Simulation summary

formula  case  functional  remark  result
bare Cu(111) surface  hydridodimethylaluminium adsorbed on a full inhibitor layer of butanethiol (bound by BuSH → C4H9S* + ½ H2; 6.1 per nm²), supercell area 1.48 nm², p<sub>gas</sub> = 10 Pa  transition-state theory on rev-vdW-DF2//r2SCAN+rVV10  not checked against measurements; with estimated vibrations  log10 of the equilibrium fractional coverage by the intact molecule at 250 °C, ignoring reactions -9.5
amorphous SiO<sub>2</sub> with 4.1×10¹⁴ OH/cm²  H2 adsorbed on a full inhibitor layer of CF3COOH (bound by CF3COOH + OH* → C2O2F3* + H2O; 3.4 per nm²), supercell area 1.45 nm², p<sub>gas</sub> = 10 Pa  transition-state theory on ωB97M-V//r2SCAN+rVV10  r2SCAN+rVV10 missed its lab check on layers' densities and losses; one patch of a glass that a learned potential made; the slab has a lower form  log10 of the equilibrium fractional coverage by the intact molecule at 250 °C, ignoring reactions -7.2
bare Ru(10-10)  MoCl5 adsorbed on a full inhibitor layer of (dimethylamino)trimethylsilane (bound by SiMe3(NMe2) → SiC5H14N* + ½ H2; 2.2 per nm²), less one molecule per cell,, 0.92 nm² cell, gas at 10 Pa  transition-state theory on optB88-vdW//r2SCAN+rVV10  not checked against measurements; its electronic state is in doubt; r2SCAN+rVV10's magnetism here may be an artefact; the inhibitors move aside, over an unknown barrier; with estimated vibrations  log10 of the equilibrium fractional coverage by the intact molecule at 400 °C, ignoring reactions 0.0
amorphous HfO2 with 6.7 OH per nm², carrying the product of Ru(chd)(CO)3 → Ru(chd)(CO)2* + CO  H2 adsorbed, 1.19 nm² cell, gas at 10 Pa  transition-state theory on r2SCAN+rVV10  not checked against measurements; one patch of a glass that a learned potential made  log10 of the equilibrium fractional coverage by the intact molecule at 250 °C, ignoring reactions -7.8
TiN(100) (clean surface)  MoO2Cl2 adsorbed on a full inhibitor layer of iodoethane (bound by EtI → C2H5* + I*; 1.7 per nm²), supercell area 1.78 nm², p<sub>gas</sub> = 10 Pa  transition-state theory on rev-vdW-DF2//r2SCAN+rVV10  not checked against measurements; with estimated vibrations  log10 of the equilibrium fractional coverage by the intact molecule at 400 °C, ignoring reactions 0.0
Mo(110), with half a layer of O in threefold hollows (2×1)  tricarbonyl(trimethylenemethane)ruthenium adsorbed on a full inhibitor layer of aniline (bound by aniline → C6H6N* + ½ H2; 3.9 per nm²), less one molecule per cell,, 1.82 nm² cell, gas at 10 Pa  transition-state theory on rev-vdW-DF2//r2SCAN+rVV10  not checked against measurements; with estimated vibrations  log10 of the equilibrium fractional coverage by the intact molecule at 250 °C, ignoring reactions -9.9
bare W(110)  tetrakis(dimethylamido)hafnium adsorbed on a full inhibitor layer of butanethiol (bound by BuSH → C4H9S* + ½ H2; 6.1 per nm²), 1.48 nm² cell, gas at 10 Pa  transition-state theory on rev-vdW-DF2//r2SCAN+rVV10  not checked against measurements; with estimated vibrations  log10 of the equilibrium fractional coverage by the intact molecule at 250 °C, ignoring reactions -12.1
bare TaN(100) (cubic, distorted)  HfCl4 adsorbed on a full inhibitor layer of butylphosphonic acid (bound by BuPO3H2 → PC4H10O3* + ½ H2; 5.2 per nm²), less one molecule per cell,, supercell area 1.54 nm², p<sub>gas</sub> = 10 Pa  transition-state theory on rev-vdW-DF2//r2SCAN+rVV10  not checked against measurements; its electronic state is in doubt; the adsorbed precursor has a lower state, perhaps behind a barrier; the ideal slab's distortion is peculiar to this cell; the reference layer relaxed to a lower form; with estimated vibrations  log10 of the equilibrium fractional coverage by the intact molecule at 250 °C, ignoring reactions -8.9